Calculated properties

When an O atom (neighbours In at 2.08 Å (which has 5 O), In at 2.13 Å (4 O), In at 2.23 Å (6 O); 3.17 Å from the defect) at an O vacancy (charge +1; the missing O was bonded to 1 In and 2 Ga; nearest metals Ga at 1.7 Å, In at 2.1 Å, Ga at 2.5 Å, In at 3.1 Å and Ga at 3.6 Å) in amorphous indium-gallium oxide (1:2 In:Ga) is calculated with r2SCAN (remark: not checked against measurements; a learned potential made the glass; this form is never the stable one in HSE06), the A_iso(¹⁷O) is -21.6 MHz, the smallest-magnitude principal value of the ¹⁷O hyperfine tensor is -12.4 MHz, the oxygen-17 principal hyperfine parameter A of intermediate magnitude is -12.6 MHz and the principal ¹⁷O HFCC (largest in magnitude) is -39.8 MHz.
We ran ωB97M-V//ωB97X-D3(BJ) on Cl⁻ production by DEA to gas-phase CdCl2 with CdCl as the neutral fragment (remark: not checked against measurements) and found that its thermodynamic energy threshold E_thr at 0 K is 0.38 eV.
When a wurtzite-phase AlN (0001) layer between two grounded C-terminated TiC (111) contacts (sharp-interface monodomain model, 8 cation planes, TiC (NaCl prototype, Fm-3m) strained to the film's in-plane cell) is calculated with r²SCAN+rVV10 (remark: this method missed its lab check; includes any change in the interface's bonding), the n-type SBH difference between polarization states (away from minus toward the electrode) is -2.71 eV, the change in electron barrier height on polarisation reversal (away from the electrode minus towards it, rescaled to a thick film) is -2.48 eV and the effective screening length is -0.081 Å.
When polar orthorhombic (Pca21) HfO2 with Y on 12.5% of the cation sites, Ce on 6.25% of the cation sites and compensating vacancies on 3.12% of the O sites (stress-free, one quasi-random Hf26Y4Ce2O62 cell) is calculated with PBEsol (remark: the polar phase is strongly distorted), the mean strain-clamped static permittivity, electronic plus ionic is 27.4, the static dielectric constant along the long a axis at fixed strain is 22.3, the static relative permittivity ε_r along the b axis at constant strain is 28.3 and the ε_33^S (static, polar axis c) is 31.5.
We ran LAK + Boltzmann transport with a constant relaxation time on orthorhombic Au3Rb2Tl (#51) (relaxed using the r2SCAN functional, a the shortest axis and c the longest) (remark: the same calculation in r2SCAN missed its lab check on Hall coefficients for a constant mean free path; the mean Hall coefficient's sign depends on the scattering that is assumed; so anisotropic that a polycrystal's value can lie far from the mean) and found that its ordinary Hall coefficient R_0 at 295 K in a weak field parallel to a (negative for electron-like carriers) is -156 ×10⁻¹⁰ m³/C, its ordinary R_H (B ∥ b, B → 0, 295 K) is 109 ×10⁻¹⁰ m³/C, its ordinary weak-field Hall coefficient at 295 K with the field along the c axis (negative for electron-like carriers) is 74.3 ×10⁻¹⁰ m³/C and its direction-averaged ordinary low-field Hall coefficient R_H at 295 K (negative for electrons) is 9.22 ×10⁻¹⁰ m³/C.
We ran CCSD(T)//ωB97X-D3(BJ) on Cl⁻ production by DEA to gas-phase SnClBr2 with SnBr2 as the neutral fragment (remark: not checked against measurements) and found that its thermodynamic energy threshold E_thr at 0 K is -1.65 eV.
We ran HSE06//r²SCAN+rVV10 on a rearranged hexagonal La2O3(0001) surface, hydroxylated with OH groups, with 5.0 Cl/nm² substituted one-for-one for OH (1.20 nm² slab cell) (remark: a rebuilt layer, which a real surface needn't reach) and found that its surface-modification-induced change in vacuum level relative to the electrostatic potential at the slab center is 2.16 eV.
When gaseous SiMeF (name: fluoro(methyl)silicon) is calculated with ωB97M-V//ωB97X-D3(BJ), the Si 3p character of the vertically ionized orbital is 36 %, the Si 3s character of the vertically ionized orbital is 28 %, the C 2p character of the vertically ionized orbital is 18 %, the F 2p character of the vertically ionized orbital is 7 %, the residual weight of the vertically ionized orbital after projecting out the occupied free-atom shells is 4 % and the rms radius of the orbital vacated by ionization without geometry relaxation is 1.7 Å.
When the point defect W_{Al} in AlN (lowest formation energy configuration for each q) is calculated with HSE06 (remark: not checked against measurements), the lowest of the three principal elastic dipole components, charge +2, Fermi level pinned to the VBM (positive = lattice dilation) is 1.8 eV, the middle principal elastic dipole moment at charge +2, Fermi level at VBM (sign convention: positive expands the crystal) is 4.1 eV and the P_max(q = +2, E_F = E_VBM), largest eigenvalue of the elastic dipole tensor (positive = expansion) is 14.3 eV.
We ran HSE06 on r²SCAN geometries on an O atom (bonded to 1 In and 2 Zn; 2.42 Å from the defect) at an O vacancy holding one H (charge -1; as H on metal; the missing O was bonded to 2 In and 2 Zn; nearest metals Zn at 1.6 Å, In at 1.9 Å, Zn at 2.3 Å, In at 2.8 Å and Zn at 3.5 Å) in amorphous In-Ga-Zn oxide (In:Ga:Zn = 1:1:2) (remark: such values missed their lab check; a learned potential made the glass; metals trap two of the electrons, and in HSE06 such forms are almost never as stable as charge +1) and found that its oxygen-17 quadrupolar coupling C_Q is 4.09 MHz.
When Ti(N(CH3)2)Cl2 adsorbed on Al-terminated γ-TiAl(110) is calculated with rev-vdW-DF2, the minimum Ti(ads)-Ti(surf) bond distance is 2.77 Å, the minimum adsorbate–surface Ti–Al distance is 2.80 Å, the minimum adsorbate–surface N–Al distance is 1.99 Å, the minimum adsorbate–surface Cl–Al distance is 2.46 Å, the Ti-N bond length of the adsorbed species is 2.10 Å and the C-N bond length of the adsorbed species is 1.48 Å.
We ran r²SCAN+rVV10 on SiMe3F adsorbed on β-Si3N4(0001) with 6.0 NH2 and 6.0 NH per nm² (intact molecule, surface coverage 0.67 nm^-2) (remark: not checked against measurements) and found that its binding energy to the surface (negative if bound) is -0.43 eV.
When a free-standing (100) film of 6 cation layers cut from antipolar orthorhombic (Pbca) HfO2 (indexed on a 10.0 × 5.2 × 5.0 Å cell, with 1 × (O added as a peroxide) on each face per 26 Å² cell) is calculated with HSE06 on r²SCAN+rVV10 geometries (remark: this method missed its lab check; the k-mesh can miss a band edge), the IE from the bulk valence band edge (two-face mean) is 8.71 eV.
We ran scalar-relativistic r²SCAN on an isolated pair of neutral Br and Rh atoms (lowest electronic state found, positive if the Rh end is positive) and found that its dipole moment at a separation of 0.3 Å is -2.20 D, its dipole moment at a separation of 0.45 Å is -1.67 D, its dipole moment at a separation of 0.5 Å is -1.09 D, its dipole moment at a separation of 0.6 Å is -1.30 D, its dipole moment at a separation of 0.7 Å is -1.62 D and its dipole moment at a separation of 0.8 Å is -1.14 D.
We ran HSE06 on the point defect Te_{Sb} in AlSb (net charge +1 e) and found that its isotropic on-site force constant of Te is 6.7 eV/Å².
When gaseous HfI⁻ (triplet, anion of: hafnium monoiodide) is calculated with ωB97X-D3(BJ), the Hirshfeld charge q(Hf) is -0.56 e, the Hirshfeld charge q(I) is -0.44 e, the integrated spin density on the Hf atom (Hirshfeld partitioning) is 1.94 and the integrated spin density on the I atom (Hirshfeld partitioning) is 0.06.
We ran HSE06 ΔSCF on r²SCAN geometries on an O atom (neighbours In at 2.04 Å (which has 5 O), In at 2.08 Å (6 O), In at 2.11 Å (6 O); 2.63 Å from the defect) at interstitial H (charge -1; as H on metal; nearest metals In at 1.8 Å, In at 2.1 Å, Ga at 2.9 Å, In at 3.0 Å and Ga at 3.4 Å) in amorphous indium gallium zinc oxide with an atomic ratio of In:Ga:Zn = 2:3:1 (remark: not checked against measurements; a learned potential made the glass; usually not the lowest form at this charge; without the cell's charged background, about 0.2 eV higher per unit of positive charge) and found that its core-electron binding energy shift ΔCEBE of O 1s from the O mean in the defect-free film is -0.89 eV.
When a shorted capacitor of polar (Pca21) ZrO2 (001) between Cu(111) electrodes (8 cation planes thick, fcc Cu strained to fit the film, abrupt single-domain model, polarization counted from cubic fluorite, planes counted from the interface that the polarization points away from) is calculated with r²SCAN+rVV10 (remark: not checked against measurements), the Fermi-level density of states of cation layer 1 is 0.034 per eV per cation, the Fermi-level density of states of cation layer 2 is 0.0018 per eV per cation, the Fermi-level density of states of cation layer 3 is 0.00012 per eV per cation, the Fermi-level density of states of cation layer 4 is 1.1e-05 per eV per cation, the Fermi-level density of states of cation layer 5 is 3.7e-05 per eV per cation and the Fermi-level density of states of cation layer 6 is 0.00052 per eV per cation.
When the H_{i}–Cl_{C} complex in 4H-CSi (polytype 4H, total charge Q = 0, local symmetry Cs) is calculated with HSE06 at r²SCAN's lattice, the bond length r(H–Si) in the defect centre is 1.480 Å.
When the N_{i}–N_{i} complex in Si (lowest formation energy configuration for each q) is calculated with r2SCAN, the algebraically smallest eigenvalue of P_ij, the elastic dipole tensor, in the 0 charge state (positive if the crystal expands) is -3.9 eV, the intermediate principal elastic dipole component, charge 0 (sign convention: positive = expansive) is 5.8 eV and the P_1 in the 0 charge state (elastic dipole principal values ordered P_1 ≥ P_2 ≥ P_3, positive for dilatation of the crystal) is 22.4 eV.
When the point defect Ti_{Zn} in rhombohedral GaInO4Zn (#160) (ordered model, q = +2, n_def = 1×10²⁰ cm⁻³, without phonon-carrier scattering) is calculated with r²SCAN + T-matrix and Boltzmann transport (remark: this method missed its lab check on dopants that give free carriers; the defect's scattering is probably a little low; the real, disordered material conducts heat much less well), the in-plane (⊥ c) lattice thermal conductivity at 300 K is 23.5 W/(m·K) and the lattice thermal conductivity along the c axis at 300 K is 17.6 W/(m·K).
We ran LAK ΔSCF on r²SCAN geometries on an O atom (neighbours In at 2.08 Å (which has 5 O), In at 2.11 Å (4 O), In at 2.15 Å (5 O); 2.4 Å from the defect) at an O vacancy (charge 0; the missing O was bonded to 4 In; nearest metals In at 1.7 Å, In at 2.1 Å, In at 2.2 Å, In at 2.4 Å and Ga at 3.4 Å) in amorphous indium gallium zinc oxide with an atomic ratio of In:Ga:Zn = 3:1:2 (remark: not checked against measurements; a learned potential made the glass; includes a lasting rearrangement of the glass) and found that its core-electron binding energy shift ΔCEBE of O 1s from the O mean in the defect-free film is -0.56 eV.
We ran CCSD(T)//ωB97X-D3(BJ) on the gas-phase dissociative electron attachment e⁻ + CHF2OCH3 → CHF2⁻ + OCH3 (parent molecule: difluoromethyl methyl ether) (remark: not checked against measurements) and found that its thermodynamic energy threshold E_thr at 0 K is 3.64 eV.
When an O atom (bonded to 3 In and 1 Zn; 3.64 Å from the defect) at an O vacancy (charge +2; the missing O was bonded to 3 In; nearest metals In at 2.2 Å, In at 2.9 Å, In at 3.0 Å, Zn at 3.1 Å and Ga at 3.6 Å) in amorphous In-Ga-Zn oxide (In:Ga:Zn = 2:1:2) is calculated with r2SCAN (remark: not checked against measurements; a learned potential made the glass; without the cell's charged background, about 0.2 eV higher per unit of positive charge; with the core hole its sign may differ), the initial-state O 1s core-level binding energy shift relative to the O average in the defect-free film is -0.52 eV and the initial-state O 1s core-level shift (CLS) from the same atom's binding energy in the pristine structure is -0.34 eV.
When the reaction OH* + BuCCH → C6H9* + H2O (BuCCH = 1-hexyne) on methylated amorphous SiO2 with 2.8 Si-CH3/nm² and 1.4 OH/nm² (model of SiOCH) (in-plane cell area 1.45 nm²) is calculated with ωB97M-V//r²SCAN+rVV10 (remark: not checked against measurements; one patch of a glass that a learned potential made; the slab may have a lower form), the reaction energy to the adsorbed products, relative to the separated reactants is 0.05 eV, the E(separated products) − E(separated reactants) is 0.27 eV and the reaction energy for desorption of the gaseous product is 0.22 eV.
We ran PBEsol + transition-state theory with r²SCAN vibrations on HfSi (Pnma) (stoichiometric crystal) (remark: the same calculation in r2SCAN missed its lab check on diffusion in compounds; a lower path may exist) and found that its local Arrhenius slope −k_B ∂ln D/∂(1/T) at 300 °C for net-transport, non-tracer D of whole formula units along c is 6.17 eV, its base-10 logarithm of the formula-unit diffusion coefficient for net, non-tracer transport parallel to c, in cm²/s, at 100 °C is -83.0, its base-10 logarithm of the formula-unit diffusion coefficient for net, non-tracer transport parallel to c, in cm²/s, at 300 °C is -53.9 and its base-10 logarithm of the formula-unit diffusion coefficient for net, non-tracer transport parallel to c, in cm²/s, at 400 °C is -45.9.
We ran PBEsol on the point defect Rh_{Ni} in cubic NiSi2 (#225) (remark: not checked against measurements) and found that its one third of the trace of the isotropic elastic dipole tensor, Tr(P)/3 (positive if the defect expands the lattice) is 4.7 eV.
We ran a collision-limit estimate on ωB97M(2)//PBE0-D3(BJ) on the gas-phase reaction Ge(NMe2)2(OiPr)2 → Ge(NMe2)2(OiPr) + OiPr (remark: not checked against measurements) and found that its log10 of the upper limit to the high-pressure-limit rate constant (s⁻¹) at 200 °C is -23.0, its log10 of the upper limit to the high-pressure-limit rate constant (s⁻¹) at 300 °C is -15.2 and its log10 of the upper limit to the high-pressure-limit rate constant (s⁻¹) at 400 °C is -9.8.
We ran r2SCAN on an O atom (bonded to 1 In and 2 Zn; 2.82 Å from the defect) at interstitial H (charge -1; as a hydroxyl; nearest metals Zn at 2.6 Å, In at 2.6 Å, In at 2.7 Å, Ga at 3.0 Å and Ga at 3.1 Å) in amorphous indium gallium zinc oxide with an atomic ratio of In:Ga:Zn = 1:3:2 (remark: not checked against measurements; a learned potential made the glass; metals trap two of the electrons, and in HSE06 such forms are almost never as stable as charge +1; without the cell's charged background, about 0.2 eV higher per unit of positive charge; with the core hole its sign may differ) and found that its initial-state O 1s core-level binding energy shift relative to the O average in the defect-free film is -0.82 eV and its initial-state O 1s core-level shift (CLS) from the same atom's binding energy in the pristine structure is -0.38 eV.
When the Cl dopant at the O site of amorphous In-Zn-O with cation ratio In:Zn = 5:1 (O site with Zn–O = 1.93 Å and In–O = 2.10, 2.14 Å before defect formation, E_F = E_CBM, chemical potentials from ½Cl2 and ½O2) is calculated with HSE06 (relaxed in HSE06) (remark: a learned potential made the glass; not checked against measurements; one site in one model), the defect formation energy E^f[X^q] for q = +1 is 0.48 eV.
When fluorine substituting for oxygen in amorphous indium gallium zinc oxide (In:Ga:Zn = 3:2:1) (on O site, pre-defect bond distances to Ga/In/In = 1.84/2.08/2.11 Å) is calculated with HSE06 (remark: a learned potential made the glass; not checked against measurements; one site in one model; includes a lasting rearrangement of the glass), the transition level ε(+/−) measured down from the CBM is -1.02 eV.
When an isolated pair of neutral Ti and Lu atoms (lowest electronic state found, positive if the Lu end is positive) is calculated with scalar-relativistic r²SCAN, the dipole moment at a separation of 0.7 Å is 0.21 D, the dipole moment at a separation of 0.8 Å is -1.15 D, the dipole moment at a separation of 0.9 Å is -0.58 D, the dipole moment at a separation of 1 Å is -0.15 D, the dipole moment at a separation of 1.1 Å is -0.32 D and the dipole moment at a separation of 1.2 Å is -0.25 D.